Simulation summary

| Formula | Theory | Remark | Bond dissociation energy at 0 K [eV] |
|---|---|---|---|
| gas-phase dissociation Ru(allyl)Cl(CO)2 → RuCl(CO)2 + allyl | r2SCAN-D4//ωB97X-D3(BJ) | not checked against measurements | 2.11 |
| gas-phase dissociation SiCl(NMe2) → Si(NMe2) + Cl | r2SCAN-D4//ωB97X-D3(BJ) | not checked against measurements | 4.46 |